Computed values

crystal  space group  system  theory  remark  result
monoclinic hafnia  P2_1/c, monoclinic  complex formed by carbon at the oxygen position and niobium at the hafnium position (CO–NbHf), charge +2, spin 1/2, on the O site with 3 Hf at a mean 2.08 Å, about C1 symmetry, nucleus: Nb with 6 O at 1.99 to 2.19 Å and 1 C at 2.02 Å, part of the defect, 2.02 Å from the atom with the most spin  r2SCAN on HSE06 geometries  transition-metal guests' couplings missed their lab check; much of the isotropic part may be the PAW potential's error; the PAW potential put a test molecule's isotropic part far off; the orbital term is left out, and may be large; in a test radical the isotropic part was over 25% off the all-electron value  isotropic hyperfine parameter a(⁹³Nb) 6.19 MHz
Si(100)(2×1)-F, one F atop each dimer atom  -  etch step (*Ge)(*Si)(*SiF)SiF + F(g) → (*Si)(*SiF)SiF2 + *Ge• (F• breaking the Si-Ge back bond, from the Si side; Ge in place of one of the site's Si neighbours), 1.18 nm² supercell  r2SCAN+rVV10  this method missed its lab check on barriers; no saddle was found; semilocal DFT tends to lower or remove radicals' barriers  forward activation energy, relative to the initial state (IS) 0.00 eV
HfZrO4  Pc  Ga on Hf's site next to Si on Hf's site, polar orthorhombic phase, Hf and Zr in alternate (001) planes, charge 0, spin 1/2, about C1 symmetry, nucleus: Ga with 4 O at 1.89 to 1.96 Å, part of the defect, 2.89 Å from the atom with the most spin  PBEsol on HSE06 geometries  a lower, rearranged state exists; the isotropic part lacks core polarization  isotropic hyperfine parameter a(⁶⁹Ga) -6.34 MHz; anisotropic part (A∥ − a_iso)/2 of the ⁶⁹Ga hyperfine interaction 0.39 MHz
hydrolytic cleavage of the indium–arsenic bond of the InAs model compound In(OH)2(H2O)-AsH2 by H2O in an aqueous medium  -  extra explicit H2O: 4, medium: pure water, reaction: hydrolysis  r2SCAN-D4/SMD//B3LYP-D4  this method missed its lab check; includes the metal's uptake of water; the metal may hold too few waters  complexation free energy at 25 °C (reactant complex minus separated reactants) -20.5 kJ mol⁻¹; TS1 Gibbs energy minus the sum of the isolated reactant Gibbs energies (H transfer, T = 25 °C) 70.1 kJ mol⁻¹; free energy of the intermediate with respect to the isolated reactants at 25 °C (bond unbroken, no new group on the metal center except water) 29.0 kJ mol⁻¹; Gibbs free energy change from the separated reactants to the product complex at 25 °C 32.0 kJ mol⁻¹